Calculations on the gas-phase reaction Hf(MeCp)2(CH3)2 + B(OH)(OSiH3)2 → Hf(OB(OSiH3)2)(MeCp)2(CH3) + CH4 (second reactant: a molecular model of boron's hydroxyl; surface modeled: silica) with ωB97X-D3(BJ) yield a ΔS‡ (298 K, 1 bar, singlet path, vs. separated reactants) of -220.1 J/(mol K) and a zero-point energy correction to the activation enthalpy from separated reactants (singlet pathway) of 2.4 kJ/mol.
With ωB97X-D3(BJ), we obtain for the bimolecular gas-phase abstraction step SiH₃ + BCl₃ → SiH₃Cl + BCl₂ a Δ‡S at 298 K and 1 bar (doublet PES, referenced to separated reactants) of -141.0 J/(mol K) and a ZPE contribution to ΔH‡ relative to the separated reactants on the doublet surface of 8.4 kJ/mol.
Calculations on the oxidative addition reaction Co(CO)₃ + H₂O → CoH(OH)(CO)₃ in the gas phase with ωB97X-D3(BJ) yield a Δ‡S at 298 K and 1 bar (doublet PES, referenced to separated reactants) of -125.6 J/(mol K) and a ZPE contribution to ΔH‡ relative to the separated reactants on the doublet surface of -4.8 kJ/mol.
Calculations on the gas-phase reaction HfCpCl3 + Si(OOH)(OSiH3)3 → Hf(OOSi(OSiH3)3)Cl3 + CpH (second reactant: a molecular model of a hydroperoxide; surface modeled: silica) with ωB97X-D3(BJ) (remark: another of the model's groups binds in the highest saddle, which may lie too low) yield a ΔS‡ (298 K, 1 bar, singlet path, vs. separated reactants) of -230.5 J/(mol K) and a zero-point energy correction to the activation enthalpy from separated reactants (singlet pathway) of -12.2 kJ/mol.
With ωB97X-D3(BJ), we obtain for the gas-phase abstraction Ru(CH2CHCHCH2)(PhEt) + OH → Ru(cyclo[C(CH2CH2)CHCHCHCHCH])(CH2CHCHCH2) + H2O (PhEt: ethylbenzene) a Δ‡S at 298 K and 1 bar (doublet PES, referenced to separated reactants) of -155.5 J/(mol K) and a ZPE contribution to ΔH‡ relative to the separated reactants on the doublet surface of -3.6 kJ/mol.
With ωB97X-D3(BJ), we obtain for the gas-phase oxidative addition MoHCp(CO)2 + NH3 → MoH2(NH2)Cp(CO)2 a ΔS‡ (298 K, 1 bar, singlet path, vs. separated reactants) of -155.5 J/(mol K) and a zero-point energy correction to the activation enthalpy from separated reactants (singlet pathway) of -2.6 kJ/mol.
Calculations on the vapor-phase conversion of MoF₆ and BH₃ into MoHF₅ and BH₂F by exchange of ligands with ωB97X-D3(BJ) yield a ΔS‡ (298 K, 1 bar, singlet path, vs. separated reactants) of -120.2 J/(mol K) and a zero-point energy correction to the activation enthalpy from separated reactants (singlet pathway) of 10.8 kJ/mol.
Calculations on the gas-phase reaction MoOCl4 + Si(OOH)(OSiH3)3 → Mo(OOSi(OSiH3)3)(OH)Cl4 (second reactant: a molecular model of a hydroperoxide; surface modeled: silica) with ωB97X-D3(BJ) (remark: another of the model's groups binds in the highest saddle, which may lie too low) yield a ΔS‡ (298 K, 1 bar, singlet path, vs. separated reactants) of -225.3 J/(mol K) and a zero-point energy correction to the activation enthalpy from separated reactants (singlet pathway) of -4.5 kJ/mol.